Simulation summary

Calculations on the band of the antisymmetric Si-C stretch of CH3 bonded to Si (mixed with the skeletal bend at Si bonded to two C, Cl and O; rock of CH3 bonded to Si; one mode per cell) at the reacting site after the step O-H* + SiMe3Cl → O-SiMe2Cl* + CH4 on (101) surface of α-cristobalite SiO2 with 4.9 Q³ silanols/nm² (1.6 nm² cell) with r²SCAN+rVV10 (remark: not checked against measurements; the product may have lower forms) yield an infrared intensity (per cell, field normal to the surface) of 1.7 km/mol. Calculations on Sn substituting for Ru at the Σ5 (310)[001] symmetric tilt grain boundary in CsCl-type RuAl (1.18 solute atoms per nm²) with GGA-PBEsol (remark: not checked against measurements) yield a segregation energy from the same sort of site in bulk RuAl (negative if bound) (most stable site) of -1.07 eV. With ωB97M-V//ωB97X-D3(BJ), we obtain for gaseous Ti(SH) (name: (sulfanyl)titanium) (remark: not a one-electron transition, so may not be a spectrum's first strong band) a Ti 3d share of the orbital emptied by vertical ionization of 91 %, a share of the orbital emptied by vertical ionization that lies outside the free atoms' occupied shells of 5 % and a root-mean-square radius of the orbital emptied by vertical ionization of 1.1 Å. Calculations on a Ga atom (with a share of the trapped electrons; neighbours O at 1.90, 1.91 and 1.95 Å; nearest metal In at 2.95 Å; 1.38 Å from the defect) at an O vacancy (charge 0; the missing O was bonded to 3 In and 1 Ga; nearest metals Ga at 1.4 Å, In at 1.9 Å, In at 2.2 Å, In at 2.6 Å and Ga at 3.4 Å) in amorphous-phase InGaZnO4 with HSE06 on r²SCAN geometries (remark: such values missed their lab check; a learned potential made the glass) yield a quadrupole coupling C_Q of ⁷¹Ga of 14.8 MHz and a field-gradient asymmetry η of 0.23. With r²SCAN+rVV10, we obtain for the reaction BuSH → SBu* + H* (by S-H scission; BuSH = butanethiol) on clean ruthenium (10-10) surface (0.92 nm² cell) (remark: not checked against measurements; r2SCAN+rVV10's magnetism here may be an artefact) a reaction energy (from the separated reactants to the adsorbed products) of -3.37 eV. With RPBE//rev-vdW-DF2, we obtain for the elementary step SiFI3* + * → SiFI2* + I* on TaSi2(10-12) with Si termination an energy of the transition state relative to the gas-phase reactant of 0.60 eV. With HSE06-D3(BJ)//r²SCAN+rVV10, we obtain for the ligand transfer F* + Ga(NMe2)3 → NMe2* + GaF(NMe2)2, which hands NMe2 to a top Hf atom (originally bonded to 5 F and 1 O) on F-covered amorphous HfO2 (6.7 F atoms/nm²) (1.19 nm² cell) (remark: r2SCAN+rVV10 missed its lab check on barriers; a higher saddle may lie on the way; a lower path may exist; one patch of a glass that a learned potential made; the surface is metastable, as it has a lower form) an activation barrier (from the adsorbed state) of 1.93 eV, a transition-state energy (relative to the separated reactants) of -0.51 eV and a reverse barrier (from the adsorbed products) of 0.58 eV. With r²SCAN with half a core hole, we obtain for an O atom (neighbours In at 2.03 Å (which has 6 O), In at 2.07 Å (6 O), In at 2.14 Å (6 O)) in amorphous In-Ga-O with In:Ga = 1:1 (defect-free, quenched sample 3, 1 eV broadening, energy scale calibrated to ZnO's measured peak) (remark: such values missed their lab check; a learned potential made the glass) an onset of the O K-edge absorption (where the cross-section reaches 0.25 Mb) of 531.37 eV, a centroid of the O K-edge absorption (over 528 to 548 eV) of 538.23 eV, a peak energy of the O K-edge absorption (1st of 2 peaks) of 533.8 eV and a peak energy of the O K-edge absorption (2nd of 2 peaks) of 538.7 eV. Calculations on a freestanding (111) thin film (t = 1.86 nm) of copper (Cu) in Fm-3m (9 atomic layers, with 9 H atoms/nm² adsorbed in an ordered layer on the top face) with r²SCAN yield a height of H above the film's highest atom of 0.85 Å and a shortest distance from adsorbed H to Cu of 1.70 Å. With HSE, we obtain for P42/nmc-phase ZrO2 with 6.25% Ge on the cation sublattice, dopants filling neighbouring cation planes one by one, the planes normal to the c axis of the polar phase (stress-free, Zr30Ge2O64 cell) (remark: not checked against measurements) a mean optical permittivity of 4.68. With GGA-PBEsol, we obtain for tetragonal (P42/nmc) HfO2 with Si on 6.25% of the cation sites (clamped to the polar phase's (001) plane at -2% biaxial strain, in its own lowest orientation, one quasi-random Hf30Si2O64 cell) (remark: the same calculation in r2SCAN+rVV10 missed its lab check; the tetragonal cell is distorted, and is tetragonal only on average) an energy relative to the polar Pca21 film of -25.3 meV per formula unit. Calculations on the reaction O-H* + HfCp2Cl2 → O-Hf(C5H5)Cl2* + CpH (HfCp2Cl2 = dichlorobis(cyclopentadienyl)hafnium) on amorphous MoO3 with 4.1 OH per nm² (a model of molybdenum's native oxide) (1.46 nm² cell) with optB88-vdW//r²SCAN+rVV10 (remark: r2SCAN+rVV10 missed its lab check on barriers; from a constrained structure, not a true saddle; one patch of a glass that a learned potential made) yield an activation barrier (from the adsorbed state) of 0.99 eV and a transition-state energy (relative to the separated reactants) of -0.18 eV. Calculations on wurtzite Al0.67Sc0.33N doped with 4.17% Y on the cation sites (stress-free, one quasi-random Al30Sc16Y2N48 cell, single domain) with r²SCAN (remark: the same calculation in r2SCAN+rVV10 missed its lab check) yield a piezoelectric constant d33 of 23.8 pm/V, a piezoelectric constant d31 of -8.6 pm/V, a piezoelectric constant d15 of -2.3 pm/V and a piezoelectric constant d33,f of a clamped film (along c) of 12.57 pm/V. Calculations on an O atom (neighbours Ga at 1.90 Å (which has 3 O), Ga at 1.91 Å (4 O), Zn at 2.03 Å (4 O), Zn at 2.36 Å (4 O); 2.59 Å from the defect) at an O vacancy (charge +1; the missing O was bonded to 2 Ga and 1 Zn; nearest metals Ga at 1.7 Å, Ga at 1.7 Å, Zn at 2.0 Å, Zn at 3.1 Å and Zn at 3.5 Å) in non-crystalline In–Ga–Zn oxide with [In]:[Ga]:[Zn] = 1:3:6 with HSE06 on r²SCAN geometries (remark: not checked against measurements; a learned potential made the glass; this form is never the stable one in HSE06) yield an isotropic ¹⁷O hyperfine coupling of -87.0 MHz, a principal ¹⁷O hyperfine value (smallest in size) of -78.0 MHz, a principal ¹⁷O hyperfine value (middle in size) of -79.0 MHz and a principal ¹⁷O hyperfine value (largest in size) of -104 MHz. Calculations on the (S_O–V_Zn) defect complex in zinc monoxide (ZnO) (charge 0, atom: O with 1 S at 1.76 Å and 3 Zn at 2.07 to 2.18 Å, 1.7 Å from the defect) with r²SCAN ΔSCF (remark: such values missed their lab check) yield a core-level O 1s binding-energy shift (relative to the perfect crystal) of 1.38 eV, an initial-state part of the O 1s shift (relative to the perfect crystal) of 1.57 eV and a final-state (screening) part of the O 1s shift (relative to the perfect crystal) of -0.19 eV. Calculations on the gas-phase reaction Al(CH2SiMe3)Cl2 → AlCl2 + CH2SiMe3 with a collision-limit estimate on ωB97M-V//PBE0-D3(BJ) (remark: not checked against measurements) yield a log10 of an upper bound on the high-pressure rate constant in s⁻¹ (200 °C) of -20.6, a log10 of an upper bound on the high-pressure rate constant in s⁻¹ (300 °C) of -13.5 and a log10 of an upper bound on the high-pressure rate constant in s⁻¹ (400 °C) of -8.5. Calculations on the gas-phase reaction B(nBu)Cl2 → BHCl2 + C4H8 (C4H8: 1-butene) with ωB97M-V//PBE0-D3(BJ) in PySCF (remark: not checked against measurements) yield a reaction enthalpy at 298 K of 137.7 kJ/mol. With rev-vdW-DF2, we obtain for COOH on Ni/Si-terminated NiSi(111) a shortest bond from adsorbate O to surface Si of 1.80 Å, a shortest bond from adsorbate C to surface Si of 1.93 Å, a longest O-C bond length within the adsorbate of 1.32 Å and a O-H bond length within the adsorbate of 0.98 Å. With r²SCAN, we obtain for an O atom (bonded to 1 Ga and 2 Zn; 2.73 Å from the defect) at interstitial H (charge -1; as a hydroxyl; nearest metals Zn at 2.3 Å, Zn at 2.4 Å, In at 2.5 Å, Zn at 2.8 Å and Zn at 3.1 Å) in non-crystalline In–Ga–Zn oxide with [In]:[Ga]:[Zn] = 1:1:2 (remark: not checked against measurements; a learned potential made the glass; metals trap two of the electrons, and in HSE06 such forms are almost never as stable as charge +1; without the cell's charged background, about 0.2 eV higher per unit of positive charge; with the core hole its sign may differ) an initial-state O 1s binding-energy shift (relative to its element's mean in the defect-free film) of -0.30 eV and an initial-state O 1s binding-energy shift (relative to the same atom without the defect) of -0.13 eV. Calculations on rutile-type TiO2 with 1 Sn substituted for Ti per 8 formula units ((001) film at +2% biaxial strain, space group P1, the ideal rutile cell's axes a ≤ b, single domain at 0 K and fixed strain) with GGA-PBEsol (remark: the same calculation in r2SCAN+rVV10 missed its lab check; functionals disagree on whether it's polar; the cell is polar, so this may be a frozen ferroelectric's response; undoped rutile TiO2 comes out much too soft) yield a mean static permittivity of 156, a static permittivity normal to the film of 183, a static permittivity along a of 135, a static permittivity along b of 149 and a static permittivity along c of 183. With a mean-field microkinetic model on r²SCAN+rVV10//rev-vdW-DF2 (worse than guessing on published processes), we obtain for the [RhCl(PF3)2]2/AlCl3/H2 thermal ALD process for RhAl on Al/Rh-terminated RhAl(110) (doses: 10 Pa for 2 s then 100 Pa for 10 s then 100 Pa for 10 s, with 5 s purges) (remark: this model missed its lab check; growth from the precursor alone may be false; self-limited growth, off the film's composition) a net Al growth per cycle (200 °C) of 0.00 atoms/nm², a net Rh growth per cycle (200 °C) of 2.6 atoms/nm², a net Al growth per cycle (400 °C) of 0.067 atoms/nm² and a net Rh growth per cycle (400 °C) of 8.2 atoms/nm². Calculations on a Zn atom (bonded to 4 O; 3.70 Å from the defect) at an O vacancy holding one H (charge +1; as H on metal; the missing O was bonded to 1 In, 1 Ga and 1 Zn; nearest metals Zn at 1.7 Å, Ga at 2.0 Å, In at 2.6 Å, Ga at 3.1 Å and Ga at 3.2 Å) in non-crystalline In–Ga–Zn oxide with [In]:[Ga]:[Zn] = 1:3:2 with HSE06 on r²SCAN geometries (remark: such values missed their lab check; a learned potential made the glass) yield a quadrupole coupling C_Q of ⁶⁷Zn of 18.2 MHz. Calculations on the reaction O-H* + Si2H6 → O-SiH3* + SiH4 (first ligand exchange) on α-Al2O3(0001), hydroxylated, 15.3 bridging OH groups/nm² (1.37 nm² cell) with RPBE//r²SCAN+rVV10 (remark: not checked against measurements) yield an adsorption energy before reaction (negative if bound) of 0.24 eV, a reaction energy (from the separated reactants to the separated products) of 1.13 eV, a reaction energy (from the separated reactants to the separated products, at the best site found) of -0.50 eV, a reaction energy (from the separated reactants to the adsorbed products, before desorption) of 1.25 eV and a desorption energy of the gaseous product of -0.12 eV. Calculations on the reaction Si2H6(g) + H* → Si2H5* + H2(g) (exchange with a surface group; the molecule's Si atom gives one of its own H atoms to the leaving group, and takes the surface's) at a surface Ge atom next to Si on hydrogen-covered silicon (001) 2×1 surface (2.36 nm² cell) with RPBE//r²SCAN+rVV10 (remark: not checked against measurements) yield an activation barrier (from the adsorbed state) of 1.90 eV, a transition-state energy (relative to the separated reactants) of 2.29 eV, a reverse barrier (from the adsorbed products) of 2.18 eV and an overall barrier (largest rise from any state to a later one, desorption included) of 2.29 eV.